Calculated properties

Within Boltzmann equation in the hybrid HSE06, with Be's mass set to 87.6, BeB₄S₇ in C2, monoclinic (temperature: 300, mass of: Be, mass: 87.6) is found to have a κC/(κP + κC) at T = 300 K (phonon BTE, HSE06, mass substitution on one element) of 0.57 %, a 4ph share of the total scattering rate of heat-carrying phonons at 300 K (HSE06 phonon BTE, mass substitution on one element) of 1.9 %, a Λ50% of κL accumulation (300 K, BTE, HSE06, one element's mass changed) of 249.1 nm, a κ_lat(300 K) along the a axis from the BTE with HSE06 force constants and mass substitution on one element of 26.86 W/m·K, a κL along b at 300 K (BTE, HSE06, one element's mass modified) of 24.55 W/m·K and a c-axis κL at 300 K (HSE06, phonon BTE, one element's mass modified) of 24.66 W/m·K. Within Boltzmann equation in the hybrid HSE06, with Ni's mass set to 195, ordered TaNiIn₀.₅Ga₀.₅ in P-4m2, tetragonal (temperature: 300, mass of: Ni, mass: 195.0) is found to have a κC/(κP + κC) at T = 300 K (phonon BTE, HSE06, mass substitution on one element) of 0.69 %, a 4ph share of the total scattering rate of heat-carrying phonons at 300 K (HSE06 phonon BTE, mass substitution on one element) of 3.8 %, a Λ50% of κL accumulation (300 K, BTE, HSE06, one element's mass changed) of 47.4 nm, a κ_lat(300 K) along the a axis from the BTE with HSE06 force constants and mass substitution on one element of 13.72 W/m·K, a κL along b at 300 K (BTE, HSE06, one element's mass modified) of 13.72 W/m·K and a c-axis κL at 300 K (HSE06, phonon BTE, one element's mass modified) of 11.39 W/m·K. YScO₂Se in P3m1, trigonal (temperature: 300, mass of: Sc, mass: 88.9) was studied in Boltzmann equation in the hybrid HSE06, with Sc's mass set to 88.9, where its κC/(κP + κC) at T = 300 K (phonon BTE, HSE06, mass substitution on one element) equals 3.15 %, its 4ph share of the total scattering rate of heat-carrying phonons at 300 K (HSE06 phonon BTE, mass substitution on one element) equals 7.8 %, its Λ50% of κL accumulation (300 K, BTE, HSE06, one element's mass changed) equals 25.6 nm, its κ_lat(300 K) along the a axis from the BTE with HSE06 force constants and mass substitution on one element equals 6.22 W/m·K, its κL along b at 300 K (BTE, HSE06, one element's mass modified) equals 6.22 W/m·K and its c-axis κL at 300 K (HSE06, phonon BTE, one element's mass modified) equals 6.22 W/m·K. ScHO in P2₁/c, monoclinic (temperature: 300, mass of: H, mass: 19.0) was studied in Boltzmann equation in the hybrid HSE06, with H's mass set to 19, where its κC/(κP + κC) at T = 300 K (phonon BTE, HSE06, mass substitution on one element) equals 5.12 %, its 4ph share of the total scattering rate of heat-carrying phonons at 300 K (HSE06 phonon BTE, mass substitution on one element) equals 8.1 %, its Λ50% of κL accumulation (300 K, BTE, HSE06, one element's mass changed) equals 10.8 nm, its κ_lat(300 K) along the a axis from the BTE with HSE06 force constants and mass substitution on one element equals 6.68 W/m·K, its κL along b at 300 K (BTE, HSE06, one element's mass modified) equals 8.70 W/m·K and its c-axis κL at 300 K (HSE06, phonon BTE, one element's mass modified) equals 10.78 W/m·K.